Compound & Case & Method & Remark & Result \\
\hline
SiH(NMe2)3 adsorbed on bare Ru(0001) & adsorbed without dissociation, 0.99/nm² & rev-vdW-DF2 & at best metastable, as a reacted form is lower in r2SCAN+rVV10 & min. d(N–Ru), adsorbate N to surface Ru 2.25 angstrom \\
non-crystalline SiO2 with 4.1 surface OH groups per square nanometer & reaction [C2H3O2]* + TiCl4 → Cl* + [C2H3O2]TiCl3 at a full inhibitor layer of acetic acid (bound by AcOH + OH* → C2H3O2* + H2O; 3.4 per nm²), less one molecule per cell,, in-plane cell area 1.45 nm², pressure of the gas 10 Pa & transition-state theory on r²SCAN+rVV10 & not checked against measurements; an unconfirmed saddle; one patch of a glass that a learned potential made; the slab has a lower form; with estimated vibrations & log10 of the net rate per site in s⁻¹ at 150 °C, for this reaction in the absence of competing ones -6.8; log10 of the net rate per site in s⁻¹ at 250 °C, for this reaction in the absence of competing ones -5.5; log10 of the net rate per site in s⁻¹ at 350 °C, for this reaction in the absence of competing ones -4.5 \\